DFT results

CaCoTi(AsO$_{4}$)$_{3}$ (R3c, rhombohedral) by r2SCAN+U => largest atomic moment 3.04 μB, magnetisation 0.00 T, lead of parallel spins over the best other order -35 meV per magnetic atom
FeCoB2 (Pmc21) by r2SCAN meta-GGA => volume 8 Å³/atom